Simulation summary

Formula & Symmetry & System & experimental value & Method & Remark & Result \\
\hline
TbTi₂Ga₄ & I4/mmm, No. 139 & - & a = 6.704, c = 5.478 Å (YbMo2Al4 type) & PBEsol & - & lattice constant a 6.674 Å; lattice constant c 5.381 Å; density 7.394 g/cm³; mean distance to the nearest neighbour 2.678 Å; shortest distance between two atoms 2.626 Å \\
tetragonal Ir$_3$Ru & No. 123 & gold substitutional on iridium (next to 8 Ir and 4 Ru), 1 out of 24 & - & r2SCAN & - & lattice constant a 2.711 Å; lattice constant c 7.682 Å; mean distance from the doped site to its 12 nearest neighbours 2.757 Å; change in volume per atom 0.653 % \\
monoclinic PtTe$_5$ & No. 10 & - & - & r2SCAN & - & lattice constant a 5.209 Å; lattice constant b 4.130 Å; lattice constant c 8.404 Å; density 7.651 g/cm³; mean distance to the nearest neighbour 2.777 Å; β of the conventional cell 90.58 ° \\
cubic Laves phase Cr$_2$Ta & - & manganese substitutional on chromium, 1 out of 16 & - & r2SCAN & - & lattice constant a 6.885 Å; mean distance from the doped site to its 6 nearest neighbours 2.431 Å; change in volume per atom -0.367 % \\
monoclinic Ge$_5$La$_2$Pd$_3$ & No. 15 & - & - & r2SCAN & - & lattice constant a 11.99 Å; lattice constant b 12.25 Å; lattice constant c 6.244 Å \\
trigonal ordered MoS$_{1.75}$Se$_{0.25}$ & No. 156 & - & - & r²SCAN+D3(BJ) & - & lattice constant a 3.185 Å; lattice constant c 24.81 Å \\
monoclinic NbO$_5$V & No. 5 & - & - & PBEsol & - & lattice constant a 9.599 Å; lattice constant b 5.541 Å; lattice constant c 9.228 Å \\
TaNb3O8 & Immm & - & - & r2SCAN & - & lattice constant a 5.927 Å; lattice constant b 6.853 Å; lattice constant c 6.987 Å; density 6.877 g/cm³; mean distance to the nearest neighbour 1.988 Å; shortest distance between two atoms 1.954 Å \\
cubic Al$_2$NTi$_6$ & No. 225 & hafnium substitutional on titanium, 1 out of 24 & - & PBEsol & - & lattice constant a 8.130 Å; mean distance from the doped site to its nearest neighbour 2.188 Å; change in volume per atom 0.983 % \\
TlSe-type In$_{0.5}$Ga$_{0.5}$Se & - & cadmium substitutional on gallium, 1 out of 8 & - & r2SCAN & - & lattice constant a 8.138 Å; lattice constant c 6.205 Å; mean distance from the doped site to its 4 nearest neighbours 2.629 Å; change in volume per atom -0.584 % \\
LaSbO4 & C2/c & N substituting for O (4-fold site), 1 in 16 & - & PBEsol & - & lattice constant a 7.208 Å; lattice constant b 11.25 Å; lattice constant c 5.137 Å; mean distance from the doped site to its 2 nearest neighbours 2.086 Å; change in volume per atom 0.743 % \\
Sn2Ge7Si3 & Cm & Bi substituting for Sn (next to 3 Ge and 1 Si), 1 in 6 & - & r2SCAN & - & lattice constant a 15.20 Å; lattice constant b 4.088 Å; lattice constant c 9.718 Å; mean distance from the doped site to its 4 nearest neighbours 2.680 Å; change in volume per atom 1.095 % \\
tetragonal Au$_6$CuPd & No. 139 & - & - & r2SCAN & doubtful: the k-mesh, or the interpolation on it, may be too coarse & lattice constant a 3.996 Å; lattice constant c 16.57 Å \\
triclinic Ge$_2$Pt & No. 2 & - & - & r2SCAN & - & lattice constant a 6.166 Å; lattice constant b 6.250 Å; lattice constant c 6.318 Å \\
monoclinic KNaO$_2$Zn & No. 15 & - & - & HSE06 & - & lattice constant a 7.010 Å; lattice constant b 9.690 Å; lattice constant c 5.521 Å; density 3.499 g/cm³; mean distance to the nearest neighbour 2.189 Å; β of the conventional cell 126.2 ° \\
orthorhombic S$_8$SnVW$_2$ & No. 44 & - & - & r²SCAN+rVV10 & - & lattice constant a 3.270 Å; lattice constant b 24.59 Å; lattice constant c 5.702 Å \\